{"formula": "CuMg₂IrO₆", "sg": "P1", "xc": "r²SCAN", "single-crystal elastic constant C11 [GPa]": 286, "single-crystal elastic constant C12 [GPa]": 127, "single-crystal elastic constant C13 [GPa]": 113, "single-crystal elastic constant C22 [GPa]": 244, "single-crystal elastic constant C23 [GPa]": 95.2, "single-crystal elastic constant C33 [GPa]": 239}
{"formula": "Ca2HfZrN4", "sg": "P2/m", "xc": "r²SCAN", "single-crystal elastic constant C44 [GPa]": 120, "single-crystal elastic constant C55 [GPa]": 119, "single-crystal elastic constant C66 [GPa]": 150, "single-crystal elastic constant C15 [GPa]": -2.6, "single-crystal elastic constant C25 [GPa]": 2.7, "single-crystal elastic constant C35 [GPa]": 0.0}
{"formula": "Mg₄Sc₃S₈", "sg": "C2/m", "xc": "r²SCAN", "single-crystal elastic constant C11 [GPa]": 173, "single-crystal elastic constant C12 [GPa]": 38.3, "single-crystal elastic constant C13 [GPa]": 38.0, "single-crystal elastic constant C22 [GPa]": 171, "single-crystal elastic constant C23 [GPa]": 38.0, "single-crystal elastic constant C33 [GPa]": 162}
{"formula": "Ti4CN", "sg": "P21/c", "xc": "r²SCAN", "single-crystal elastic constant C11 [GPa]": 353, "single-crystal elastic constant C12 [GPa]": 147, "single-crystal elastic constant C13 [GPa]": 111, "single-crystal elastic constant C22 [GPa]": 331, "single-crystal elastic constant C23 [GPa]": 124, "single-crystal elastic constant C33 [GPa]": 396}
{"formula": "V₂O₂F₃", "sg": "P1̄", "xc": "r²SCAN+U", "single-crystal elastic constant C11 [GPa]": 178, "single-crystal elastic constant C12 [GPa]": 100, "single-crystal elastic constant C13 [GPa]": 51.9, "single-crystal elastic constant C22 [GPa]": 218, "single-crystal elastic constant C23 [GPa]": 51.9, "single-crystal elastic constant C33 [GPa]": 250}
{"formula": "C₆H₇K₂NO₉S", "sg": "P1̄", "xc": "r²SCAN+rVV10", "single-crystal elastic constant C45 [GPa]": -1.7, "single-crystal elastic constant C46 [GPa]": -2.3, "single-crystal elastic constant C56 [GPa]": 0.1}
{"formula": "C₁₂H₃₂Se₂Si₄", "sg": "P1̄", "xc": "r²SCAN+rVV10", "single-crystal elastic constant C24 [GPa]": -0.7, "single-crystal elastic constant C25 [GPa]": -0.7, "single-crystal elastic constant C26 [GPa]": -2.3, "single-crystal elastic constant C34 [GPa]": 3.5, "single-crystal elastic constant C35 [GPa]": 1.3, "single-crystal elastic constant C36 [GPa]": -0.3}
{"formula": "Tm₃Pt₂Ga₉", "sg": "Immm", "xc": "r²SCAN", "single-crystal elastic constant C11 [GPa]": 179, "single-crystal elastic constant C12 [GPa]": 63.2, "single-crystal elastic constant C13 [GPa]": 66.7, "single-crystal elastic constant C22 [GPa]": 149, "single-crystal elastic constant C23 [GPa]": 65.4, "single-crystal elastic constant C33 [GPa]": 209}
{"formula": "La₄N₃F", "sg": "Cmmm", "xc": "r²SCAN", "single-crystal elastic constant C11 [GPa]": 192, "single-crystal elastic constant C12 [GPa]": 62.1, "single-crystal elastic constant C13 [GPa]": 86.5, "single-crystal elastic constant C22 [GPa]": 230, "single-crystal elastic constant C23 [GPa]": 66.8, "single-crystal elastic constant C33 [GPa]": 199}
{"formula": "Ti3VC2P2", "sg": "P3m1", "xc": "r²SCAN", "single-crystal elastic constant C11 [GPa]": 334, "single-crystal elastic constant C12 [GPa]": 115, "single-crystal elastic constant C13 [GPa]": 137, "single-crystal elastic constant C33 [GPa]": 404, "single-crystal elastic constant C44 [GPa]": 193, "single-crystal elastic constant C14 [GPa]": 1.2}
{"formula": "Na2Si2S5", "sg": "Cmcm", "xc": "r²SCAN", "single-crystal elastic constant C11 [GPa]": 35.2, "single-crystal elastic constant C12 [GPa]": 18.4, "single-crystal elastic constant C13 [GPa]": 12.6, "single-crystal elastic constant C22 [GPa]": 29.6, "single-crystal elastic constant C23 [GPa]": 10.4, "single-crystal elastic constant C33 [GPa]": 42.2}
{"formula": "CuPS₃", "sg": "C2/m", "xc": "r²SCAN", "remark": "elastically unstable", "single-crystal elastic constant C44 [GPa]": -7.9, "single-crystal elastic constant C55 [GPa]": 26.9, "single-crystal elastic constant C66 [GPa]": 21.9, "single-crystal elastic constant C15 [GPa]": -5.9, "single-crystal elastic constant C25 [GPa]": 0.1, "single-crystal elastic constant C35 [GPa]": 7.2}